Calculated properties

Task: estimate the optB88-vdW//rev-vdW-DF2 result for the reaction (CH3)3CNH2* → CH3C(CH2)(CH3)NH2* + H* on Ru(0001) precovered with 1.3 dmpd per nm² (1.59 nm² cell, dmpd: 2,4-dimethylpentadienyl) (remark: the same calculation in rev-vdW-DF2 missed its lab check on clean surfaces' barriers; any barrier to entering the layer is left out).
Answer: apparent activation energy relative to the gas-phase reactant -0.53 eV

Q: What does r2SCAN+rVV10//rev-vdW-DF2 give for the reaction Ir(CH2CHCHCH2)(Cp)* → Ir(CH2CHCCH2)(Cp)* + H* on Ir(111) precovered with 1.9 (Cp) per nm² (cell cross-section 1.61 nm^2) (remark: the same calculation in rev-vdW-DF2 missed its lab check on clean surfaces' barriers; the layer has a lower arrangement that the search missed; any barrier to entering the layer is left out)?
A: The apparent activation energy relative to the gas-phase reactant is -0.89 eV.

Q: What does optB88-vdW//rev-vdW-DF2 give for the reaction MoCp(CO)2(NO)* → Mo(CO)2(NO)* + (Cp)* on Mo(110) precovered with 11.4 O per nm² (cell cross-section 1.75 nm^2) (remark: the same calculation in rev-vdW-DF2 missed its lab check on clean surfaces' barriers; the layer has a lower arrangement that the search missed; the layer rearranges into a higher form than its reference, and a lower one may exist)?
A: The apparent activation energy relative to the gas-phase reactant is 0.24 eV.

Task: estimate the RPBE//rev-vdW-DF2 result for the reaction Rh(EtCp)(chd)* → Rh(cyclo[C(CHCH3)CHCHCHCH])(chd)* + H* on Rh(211) precovered with 11.2 H per nm² (1.78 nm² cell, chd: 1,3-cyclohexadiene).
Answer: apparent activation energy relative to the gas-phase reactant 1.10 eV